Calculated properties

Compound & Case & Method & Result \\
\hline
second transition state in the aqueous oxidation of the Ge-Ge bond of GeF3-GeH3 (a cluster model of germanium) by peracetic acid & 3 further explicit waters, etchant at 1 mol/L, multistep oxidation; at this point: H transfer & B3LYP-D4/C-PCM & Ge-Ge distance (bond to the leaving group) 6.885 Å; magnitude of the imaginary frequency 230 cm-1 \\
intermediate in the aqueous cleavage of the Ge-Ge bond of GeH2(GeH3)-GeH3 (a cluster model of germanium) by water (helped by NH3) & 3 further explicit waters, etchant at 1 mol/L, direct path with no adduct; at this point: with the bond broken and a new group on the center & B3LYP-D4/C-PCM & Ge-Ge distance (bond to the leaving group) 4.431 Å; Ge-O distance (new bond) 1.843 Å; angle between the new bond and the bond to the leaving group 43 degrees \\
the third transition state in the aqueous cleavage of the Ge-Ge bond of GeF3-GeH3 (a cluster model of germanium) by water & 3 further explicit waters, in pure water, associative path; at this point: Ge-Ge breaks and 2 H transfers & B3LYP-D4/C-PCM & Ge-Ge distance (bond to the leaving group) 3.564 Å; magnitude of the imaginary frequency 122 cm-1 \\
first transition state in the aqueous cleavage of the Ge-Ge bond of Ge(GeH3)(OH)2-GeH3 (a cluster model of germanium) by two HF & 3 further explicit waters, etchant at 1 mol/L, its parts already together, associative path; at this point: Ge-F forms and 2 H transfers & B3LYP-D4/C-PCM & Ge-Ge distance (bond to the leaving group) 2.441 Å; magnitude of the imaginary frequency 384 cm-1; Ge-F distance (forming bond) 2.186 Å; angle between the forming bond and the bond to the leaving group 84 degrees \\
intermediate in the aqueous cleavage of the Ge-Ge bond of Ge(GeH3)(OH)2-GeH3 (a cluster model of germanium) by HCl & 3 further explicit waters, etchant at 1 mol/L, its parts already together, direct path with no adduct; at this point: with the bond broken and a new group on the center & B3LYP-D4/C-PCM & Ge-Ge distance (bond to the leaving group) 4.211 Å; Ge-Cl distance (new bond) 2.221 Å; angle between the new bond and the bond to the leaving group 76 degrees \\
transition state in the aqueous cleavage of the Ge-Ge bond of Ge(GeH3)(SiH3)(OH)-GeH3 (a cluster model of SiGe) by HF & 3 further explicit waters, etchant at 1 mol/L, direct path with no adduct; at this point: Ge-F forms, Ge-Ge breaks and 2 H transfers & B3LYP-D4/C-PCM & Ge-Ge distance (bond to the leaving group) 3.795 Å; magnitude of the imaginary frequency 605 cm-1; Ge-F distance (forming bond) 1.836 Å; angle between the forming bond and the bond to the leaving group 176 degrees \\
third transition state in the aqueous cleavage of the Ge-Ge bond of GeH(GeH3)F-GeH3 (a cluster model of germanium) by water & 3 further explicit waters, in pure water, associative path; at this point: H transfer & B3LYP-D4/C-PCM & Ge-Ge distance (bond to the leaving group) 4.602 Å; magnitude of the imaginary frequency 724 cm-1 \\
first transition state in the aqueous cleavage of the Ge-Ge bond of GeH(OH)2-GeH3 (a cluster model of germanium) by OH⁻ & 3 further explicit waters, etchant at 1 mol/L, associative path; at this point: Ge-O forms & B3LYP-D4/C-PCM & Ge-Ge distance (bond to the leaving group) 2.439 Å; magnitude of the imaginary frequency 104 cm-1; Ge-O distance (forming bond) 3.266 Å; angle between the forming bond and the bond to the leaving group 75 degrees \\
second transition state in the aqueous oxidation of the Ge-Ge bond of Ge(OH)3-GeH3 (a cluster model of germanium) by H2O2 & 3 further explicit waters, etchant at 1 mol/L, multistep oxidation; at this point: Ge-O forms, Ge-Ge breaks and O-O breaks & B3LYP-D4/C-PCM & Ge-Ge distance (bond to the leaving group) 2.548 Å; magnitude of the imaginary frequency 472 cm-1 \\
the second intermediate in the aqueous cleavage of the Ge-Ge bond of GeH2(GeH3)-GeH3 (a cluster model of germanium) by NH3 & 3 further explicit waters, etchant at 1 mol/L, direct path with no adduct; at this point: with the bond broken and a new group on the center & B3LYP-D4/C-PCM & Ge-Ge distance (bond to the leaving group) 4.314 Å \\
intermediate in the aqueous cleavage of the Ge-Ge bond of GeH3-GeH3 (a cluster model of germanium) by water & 3 further explicit waters, in pure water, direct path with no adduct; at this point: with the bond broken and a new group on the center & B3LYP-D4/C-PCM & Ge-Ge distance (bond to the leaving group) 4.256 Å; Ge-O distance (new bond) 1.885 Å; angle between the new bond and the bond to the leaving group 42 degrees \\
second transition state in the aqueous cleavage of the Ge-Ge bond of GeH2(OH)-GeH3 (a cluster model of germanium) by HF2⁻ & 3 further explicit waters, etchant at 1 mol/L, direct path with no adduct; at this point: H transfer & B3LYP-D4/C-PCM & Ge-Ge distance (bond to the leaving group) 3.977 Å; magnitude of the imaginary frequency 964 cm-1 \\
second transition state in the aqueous cleavage of the Ge-Ge bond of GeHF2-GeH3 (a cluster model of germanium) by HF2⁻ & 3 further explicit waters, etchant at 1 mol/L, associative path; at this point: Ge-F forms and 2 H transfers & B3LYP-D4/C-PCM & Ge-Ge distance (bond to the leaving group) 2.441 Å; magnitude of the imaginary frequency 484 cm-1; Ge-F distance (forming bond) 2.078 Å; angle between the forming bond and the bond to the leaving group 88 degrees \\
intermediate in the aqueous cleavage of the Ge-Ge bond of GeH2(GeH3)-GeH3 (a cluster model of germanium) by water (helped by H3PO4) & 3 further explicit waters, etchant at 1 mol/L, direct path with no adduct; at this point: with the bond broken and a new group on the center & B3LYP-D4/C-PCM & Ge-Ge distance (bond to the leaving group) 4.316 Å; Ge-O distance (new bond) 1.908 Å; angle between the new bond and the bond to the leaving group 42 degrees \\
transition state in the aqueous oxidation of the Ge-Ge bond of GeH2(GeH3)-GeH3 (a cluster model of germanium) by H2O2 with H3O⁺ & 3 further explicit waters, etchant at 1 mol/L, its parts already together, one-step oxidation; at this point: 2 Ge-O bonds form, Ge-Ge breaks, O-O breaks and H transfer & B3LYP-D4/C-PCM & Ge-Ge distance (bond to the leaving group) 2.567 Å; magnitude of the imaginary frequency 559 cm-1; Ge-O distance (forming bond) 2.484 Å; angle between the forming bond and the bond to the leaving group 59 degrees \\
transition state in the aqueous oxidation of the Ge-Ge bond of GeH2(GeH3)-GeH3 (a cluster model of germanium) by H2SO5 & 3 further explicit waters, etchant at 1 mol/L, its parts already together, one-step oxidation; at this point: 2 Ge-O bonds form, Ge-Ge breaks and O-O breaks & B3LYP-D4/C-PCM & Ge-Ge distance (bond to the leaving group) 2.573 Å; magnitude of the imaginary frequency 501 cm-1; Ge-O distance (forming bond) 2.474 Å; angle between the forming bond and the bond to the leaving group 59 degrees \\
third transition state in the aqueous cleavage of the Ge-Ge bond of GeH(OH)2-GeH3 (a cluster model of germanium) by HF & 3 further explicit waters, etchant at 1 mol/L, associative path; at this point: H transfer & B3LYP-D4/C-PCM & Ge-Ge distance (bond to the leaving group) 4.235 Å; magnitude of the imaginary frequency 905 cm-1 \\
first transition state in the aqueous cleavage of the Ge-Ge bond of GeH(GeH3)(OH)-GeH3 (a cluster model of germanium) by water & 3 further explicit waters, in pure water, direct path with no adduct; at this point: Ge-O forms and Ge-Ge breaks & B3LYP-D4/C-PCM & Ge-Ge distance (bond to the leaving group) 3.796 Å; magnitude of the imaginary frequency 41 cm-1; Ge-O distance (forming bond) 1.898 Å; angle between the forming bond and the bond to the leaving group 158 degrees \\
the intermediate in the aqueous cleavage of the Ge-Ge bond of GeH(GeH3)(OH)-GeH3 (a cluster model of germanium) by F⁻ & 3 further explicit waters, etchant at 1 mol/L, direct path with no adduct; at this point: with the bond broken and a new group on the center & B3LYP-D4/C-PCM & Ge-Ge distance (bond to the leaving group) 4.186 Å; Ge-F distance (new bond) 1.829 Å; angle between the new bond and the bond to the leaving group 95 degrees \\
the second transition state in the aqueous cleavage of the Ge-Ge bond of Ge(GeH3)(OH)2-GeH3 (a cluster model of germanium) by water (helped by F⁻) & 3 further explicit waters, etchant at 1 mol/L, direct path with no adduct; at this point: H transfer & B3LYP-D4/C-PCM & Ge-Ge distance (bond to the leaving group) 4.215 Å; magnitude of the imaginary frequency 121 cm-1 \\
the transition state in the aqueous oxidation of the Ge-Ge bond of GeH(GeH3)(SiH3)-GeH3 (a cluster model of SiGe) by peracetic acid & 3 further explicit waters, etchant at 1 mol/L, one-step oxidation; at this point: 2 Ge-O bonds form, Ge-Ge breaks and O-O breaks & B3LYP-D4/C-PCM & Ge-Ge distance (bond to the leaving group) 2.590 Å; magnitude of the imaginary frequency 536 cm-1; Ge-O distance (forming bond) 2.629 Å; angle between the forming bond and the bond to the leaving group 53 degrees \\
transition state in the aqueous oxidation of the Ge-Ge bond of GeH(GeH3)(SiH3)-GeH3 (a cluster model of SiGe) by H2O2 & 3 further explicit waters, etchant at 1 mol/L, one-step oxidation; at this point: 2 Ge-O bonds form, Ge-Ge breaks, O-O breaks and H transfer & B3LYP-D4/C-PCM & Ge-Ge distance (bond to the leaving group) 2.627 Å; magnitude of the imaginary frequency 558 cm-1; Ge-O distance (forming bond) 2.531 Å; angle between the forming bond and the bond to the leaving group 52 degrees \\
the second transition state in the aqueous cleavage of the Ge-Ge bond of Ge(GeH3)(OH)2-GeH3 (a cluster model of germanium) by water & 3 further explicit waters, in pure water, associative path; at this point: Ge-Ge breaks & B3LYP-D4/C-PCM & Ge-Ge distance (bond to the leaving group) 3.338 Å; magnitude of the imaginary frequency 78 cm-1 \\
Ge(GeH3)(SiH3)(OH)-GeH3 dissolved in water & prior to attack on the bond marked by the dash & B3LYP-D4/C-PCM & Ge-Ge distance (bond to the leaving group) 2.449 Å \\